First-principles data

vdW-DF3-opt2 predicts that a Bi$_{Te}$ center (site 1 of 2) in orthorhombic ordered Cd$_{0.5}$Hg$_{0.5}$Se$_{0.25}$Te$_{0.75}$ (No. 25) (1 in every 12 substituted) (remark: doubtful: it includes the strain energy of another functional's geometry) has an energy of substitution of 1.38 eV. PET-OMAD-S (machine-learned potential) gives C substituting for N (4-fold site) in LaTaN2O (Fmm2) (1 in 12) an energy of substitution of 3.10 eV. MACE-MPA-0 (machine-learned potential) predicts that Bi substituting for Te in Ag2ZnGeTe4 (I-4) (1 in 16) has an energy of substitution of 1.00 eV. r2SCAN predicts that a Br$_{S}$ center (site 4 of 4) in trigonal MoZrS$_{4}$ (No. 164) (1 in every 32 substituted) (remark: doubtful: it includes the strain energy of another functional's geometry) has an energy of substitution of 0.79 eV. vdW-DF3-opt1 predicts that a Se$_{N}$ center (site 2 of 5) in rhombohedral ordered Hf$_{0.6}$Zr$_{0.2}$Ti$_{0.2}$N (No. 160) (1 in every 20 substituted) (remark: doubtful: it includes the strain energy of another functional's geometry) has an energy of substitution of 5.47 eV. r2SCAN predicts that a Pb$_{Sn}$ center in tetragonal SnCd$_{3}$Se$_{4}$ (No. 121) (1 in every 4 substituted) has an energy of substitution of -0.65 eV. PET-OMat-S (machine-learned potential) predicts that a Fe$_{Cu}$ center (site 1 of 3) in tetragonal Cu$_{3}$Ag$_{5}$ (No. 99) (1 in every 12 substituted) has an energy of substitution of 0.82 eV. r2SCAN gives a B$_{C}$ center in monoclinic AgCNS (1 in every 8 substituted) (remark: doubtful: it relaxed to a cell whose proportions differ from the given one's by over 8%) an energy of substitution of 0.65 eV.